When the Σ5 (310)[001] symmetric tilt CSL boundary in L1₂ Al3Sc with Al substituted by Cu (area per solute atom of 1.06 nm²) is calculated with DFT (PBEsol) (remark: not checked against measurements), the E_seg,min (from a substitutional site in bulk Al3Sc, negative if bound) is -0.65 eV. When Sc on the Al site at the coincidence interface between Al3Sc(111) and O-terminated α-quartz SiO2(0001) (one antisite atom per 0.87 nm², 3:4 coincidence of surface cells, 30° rotation, SiO2 strained by 1.7% and 1.7%) is calculated with DFT (r2SCAN) (remark: not checked against measurements; an idealized interface, with no sites tried inside the SiO2; the partner has distorted; a lower structure may exist), the E_seg,min (from a substitutional site in bulk Al3Sc, negative if bound) is -2.00 eV. We ran RPBE on Cl occupying Sc sites at the coincidence-lattice interface of Al3Sc(111) against N-terminated TiN(111) (one solute per 0.87 nm² of interface, lattice-matched at 1:4 surface cells with a 0° twist, mismatch strain of -3.4% and -3.4% taken up by TiN) (remark: not checked against measurements; an idealized interface, with no sites tried inside the TiN) and found that its E_seg,min (from a substitutional site in bulk Al3Sc, negative if bound) is -0.88 eV. When Cu substituting for Al at the coincidence interface of Al3Sc(111) with Ta-terminated WC-type TaN(0001) (substituting for Al 3.6 Å from the interface plane, one solute atom per 0.87 nm², matched at 1:4 surface cells, rotated by 0°, TaN strained by -1.6% and -1.6%) is calculated with DFT (r2SCAN) (remark: not checked against measurements; an idealized interface, with no sites tried inside the TaN), the E_seg vs. substitutional solute in bulk Al3Sc (E_seg < 0: segregation favored) is 0.29 eV.